Formula	Symmetry	System	Theory	Remark	Result
Ru₃HfBa₄O₁₂	R3̄m	(011̄2) facet, terminated by BaO over BaO₂, from the bulk band edges	DFT-HSE06	-	electron affinity 2.47 eV
Zr₂CuNaF₁₁	P1̄	(0 1 1) facet, terminated by half a plane of F over 2 F	DFT-r2SCAN	-	position of filled surface states above the valence band edge 0.14 eV; energy of the lowest unoccupied surface state below the CBM 0.28 eV; direction-averaged surface stress (tensile positive) 0.2 N/m
t-zirconia	-	Bᵢ	r2SCAN with HSE06 band edges	further charges may be stable	charge-state transition level (3+/+) under the CBM 0.70 eV
plutonium monosulfide	R3̄m	(0001) facet, terminated by S over Pu	DFT-r2SCAN	-	vacuum work function 5.61 eV
Ag₂ZrSe₂O₆F₂	Cmce	(0 1 0) facet, terminated by AgO over Se, from the bulk band edges	DFT-HSE06	-	valence band maximum below the vacuum level 5.85 eV
AgLa₃SiSe₇	P6₃	N_{Se}, 6c site (0.11, 0.59, 0.72), most favorable growth conditions for this defect	r2SCAN with HSE06 band edges	further charges may be stable	formation energy (EF = Eg/2) 2.30 eV
silver orthosilicate	P4₂/n	(1 0 0) facet, terminated by Ag (out of AgO) over O (out of AgO), Ag, O, Si, O, Ag, AgO, AgO and Ag	DFT-r2SCAN	-	theoretical band gap energy at the crystal face 0.97 eV
HfZr3O8	I-42m	neutral O vacancy, site 8i at 0.25 0.25 0.85, O-rich	DFT-r2SCAN	-	energy of formation with atoms fixed at their unrelaxed positions 6.44 eV; change in net magnetic moment 0.0 Bohr magnetons
C54 titanium digermanide	-	isolated Ru solute atom	DFT-r2SCAN	it replaces Ti; with a chemical potential of -1.33 eV for the replaced atom	enthalpy of solution from the pure element 0.06 eV
tetragonal Pb₂CsCl₅	-	(1 0 2) facet, terminated by Pb over 2 Cl	r2SCAN+rVV10	-	surface energy per unit area 0.29 J/m2
Fe₂MoB₄	Immm	(Fe_Mo + Mo_Fe) defect complex, charge: 0	DFT-r2SCAN	-	formation energy of a pair of neighbouring anti-site defects 1.43 eV
Bi2Ti4O11	C2/c	F on O's site, site 8f at 0.18 0.26 0.72	DFT-HSE06	further charges may be stable	charge-state transition level (+/0) referenced to the VBM 3.60 eV; charge-state transition level (+/0) under the CBM 0.00 eV
NiAl0.5Ga0.5	Pm-3m	random alloy	DFT-r2SCAN	-	enthalpy of formation -0.52 eV atom⁻¹
Ga₃PdEu	Cmcm	(0 0 1) facet, terminated by half a plane of EuPdGa over 2 Ga	DFT-r2SCAN	-	vacuum work function 3.65 eV
Ca0.369Sr0.631O	Fm-3m	random alloy	DFT-r2SCAN	-	mean atomic volume 15.9 A^3/atom
Cu₃AgO₂	R3̄m	Oᵢ	r2SCAN with HSE06 band edges	further charges may be stable	number of singly occupied orbitals in the -1 charge state 1